{"formula": "RuPtNiAl3", "sg": "P4mm", "case": "Zn substituting for Pt, 1 in 4", "xc": "r2SCAN+SOC", "substitution energy E_sub [eV]": 1.94}
{"formula": "wolframite indium tantalate", "case": "Zn dopant on an In site, 1-in-4 replacement", "xc": "r2SCAN", "substitution energy E_sub [eV]": 3.08}
{"formula": "Co₉Ta₂W", "sg": "P3̄m1, no. 164", "case": "(0001) surface plane, 6.2 Å thick layer", "xc": "PBEsol+SOC", "average DOS within approximately ±0.2 eV of the Fermi level [states/eV per atom]": 1.182, "maximum local spin moment [μ_B]": 0.809, "highest atom-resolved orbital moment m_L in absolute value [μ_B]": 0.036}
{"formula": "silica", "sg": "P6₃22, no. 182", "case": "Pt dopant on a Si site, 1-in-12 replacement", "xc": "r2SCAN", "substitution energy E_sub [eV]": 11.75}